1. low-density a-InGaZnO4 (ρ = 5.53 g/cm³), Zn atom (bonded to 4 O; 2.91 Å from the defect) at interstitial H (charge -1; as H on metal; nearest metals Zn at 1.6 Å, Zn at 1.7 Å, Zn at 2.9 Å, Zn at 3.1 Å and In at 3.3 Å): LAK on r2SCAN geometries (remark: such values missed their lab check; a learned potential made the glass; usually not the lowest form at this charge) quadrupole coupling C_Q of ⁶⁷Zn 23.0 MHz
2. amorphous In-Zn-O with In:Zn = 1:5, Zn atom (bonded to 4 O; 3.62 Å from the defect) at an O vacancy holding one H (charge -1; as H on metal; the missing O was bonded to 3 In; nearest metals In at 2.1 Å, In at 2.1 Å, In at 2.3 Å, In at 3.5 Å and Zn at 3.5 Å): LAK on r2SCAN geometries (remark: such values missed their lab check; a learned potential made the glass; it may ionize in a larger cell; metals trap two of the electrons, and in HSE06 such forms are almost never as stable as charge +1) quadrupole coupling C_Q of ⁶⁷Zn -15.8 MHz
3. amorphous phase of In-Ga-Zn-O with 2:1:1 cation stoichiometry, Zn atom (bonded to 4 O; 3.92 Å from the defect) at interstitial H (charge -1; as H on metal; nearest metals Ga at 1.6 Å, In at 2.1 Å, Ga at 2.9 Å, Ga at 3.3 Å and Ga at 3.7 Å): LAK on r2SCAN geometries (remark: such values missed their lab check; a learned potential made the glass; usually not the lowest form at this charge; includes a lasting rearrangement of the glass) quadrupole coupling C_Q of ⁶⁷Zn 20.7 MHz
4. amorphous phase of In-Ga-Zn-O with 1:3:6 cation stoichiometry, Zn atom (bonded to 5 O at 1.93 to 2.39 Å), non-defective cell, melt-quench realization 1: LAK on r2SCAN geometries (remark: such values missed their lab check; a learned potential made the glass) quadrupole coupling C_Q of ⁶⁷Zn 23.0 MHz
5. amorphous phase of In-Ga-Zn-O with 1:1:4 cation stoichiometry, Zn atom (bonded to 4 O; 3.83 Å from the defect) at an O vacancy holding two H (charge 0; as two H on metals; the missing O was bonded to 4 Zn; nearest metals Zn at 1.9 Å, Zn at 2.0 Å, Zn at 2.1 Å, Zn at 2.1 Å and Zn at 3.7 Å): r²SCAN (remark: such values missed their lab check; a learned potential made the glass; includes a lasting rearrangement of the glass) quadrupole coupling C_Q of ⁶⁷Zn 21.3 MHz, field-gradient asymmetry η 0.70
6. amorphous phase of In-Ga-Zn-O with 1:1:2 cation stoichiometry, Zn atom (bonded to 4 O at 1.84 to 2.26 Å), non-defective cell, melt-quench realization 2: r2SCAN with semicore states (remark: such values missed their lab check; a learned potential made the glass) quadrupole coupling C_Q of ⁶⁷Zn -40.8 MHz
7. amorphous In-Ga-Zn oxide (In:Ga:Zn = 5:1:6), Zn atom (bonded to 5 O; 3.97 Å from the defect) at an O vacancy (charge 0; the missing O was bonded to 1 In and 3 Zn; nearest metals In at 1.5 Å, Zn at 1.5 Å, Zn at 2.4 Å, Zn at 2.9 Å and In at 3.5 Å): r²SCAN (remark: such values missed their lab check; a learned potential made the glass; it may ionize in a larger cell) quadrupole coupling C_Q of ⁶⁷Zn -26.9 MHz, field-gradient asymmetry η 0.55
8. amorphous In-Zn-O with In:Zn = 1:3, Zn atom (bonded to 4 O at 1.91 to 2.06 Å) (the lower in coupling of 2 such), non-defective cell, melt-quench realization 4: r²SCAN (remark: such values missed their lab check; a learned potential made the glass) quadrupole coupling C_Q of ⁶⁷Zn -16.4 MHz, field-gradient asymmetry η 0.86
9. amorphous Ga-Zn-O with Ga:Zn = 1:5, Zn atom (bonded to 4 O; 3.18 Å from the defect) at interstitial H (charge -1; as H on metal; nearest metals Zn at 1.6 Å, Zn at 1.7 Å, Zn at 3.2 Å, Zn at 3.2 Å and Zn at 3.2 Å): LAK on r2SCAN geometries (remark: such values missed their lab check; a learned potential made the glass; usually not the lowest form at this charge) quadrupole coupling C_Q of ⁶⁷Zn -23.4 MHz
10. amorphous phase of In-Ga-Zn-O with 4:2:3 cation stoichiometry, Zn atom (bonded to 4 O at 1.93 to 2.00 Å), non-defective cell, melt-quench realization 2: r²SCAN (remark: such values missed their lab check; a learned potential made the glass) quadrupole coupling C_Q of ⁶⁷Zn 16.0 MHz, field-gradient asymmetry η 0.78
11. amorphous In-Ga-Zn oxide (In:Ga:Zn = 3:1:2), Zn atom (neighbours O at 1.92, 1.98, 2.01 and 2.03 Å; nearest metal Ga at 3.00 Å; 2.03 Å from the defect) at an O vacancy (charge +2; the missing O was bonded to 2 In and 1 Zn; nearest metals Zn at 2.0 Å, In at 2.3 Å, In at 2.6 Å, Ga at 3.2 Å and Zn at 3.3 Å): HSE06 on r2SCAN geometries (remark: such values missed their lab check; a learned potential made the glass; the sign means little, as η is near 1) quadrupole coupling C_Q of ⁶⁷Zn -19.4 MHz, field-gradient asymmetry η 0.92
12. amorphous In-Zn-O with In:Zn = 2:1, Zn atom (bonded to 4 O; 3.74 Å from the defect) at an O vacancy (charge 0; the missing O was bonded to 3 In; nearest metals In at 1.6 Å, In at 2.0 Å, In at 2.3 Å, In at 3.6 Å and In at 3.6 Å): r²SCAN (remark: such values missed their lab check; a learned potential made the glass; it may ionize in a larger cell) quadrupole coupling C_Q of ⁶⁷Zn -17.8 MHz, field-gradient asymmetry η 0.60
13. amorphous phase of In-Ga-Zn-O with 2:2:1 cation stoichiometry, Zn atom (bonded to 4 O at 1.92 to 1.99 Å), non-defective cell, melt-quench realization 4: r2SCAN with semicore states (remark: such values missed their lab check; a learned potential made the glass) quadrupole coupling C_Q of ⁶⁷Zn 19.1 MHz
14. amorphous In-Ga-Zn oxide (In:Ga:Zn = 5:1:3), Zn atom (bonded to 5 O at 2.01 to 2.14 Å), defect-free, quenched sample 2: LAK on r2SCAN geometries (remark: such values missed their lab check; a learned potential made the glass) quadrupole coupling C_Q of ⁶⁷Zn 16.3 MHz
15. amorphous In-Zn-O with In:Zn = 1:1, Zn atom (bonded to 4 O at 1.98 to 2.00 Å), non-defective cell, melt-quench realization 2: HSE06 on r2SCAN geometries (remark: such values missed their lab check; a learned potential made the glass) quadrupole coupling C_Q of ⁶⁷Zn -8.8 MHz
16. amorphous Ga-Zn-O with Ga:Zn = 1:1, Zn atom (bonded to 4 O at 1.92 to 2.46 Å), non-defective cell, melt-quench realization 1: r²SCAN (remark: such values missed their lab check; a learned potential made the glass) quadrupole coupling C_Q of ⁶⁷Zn 35.8 MHz, field-gradient asymmetry η 0.25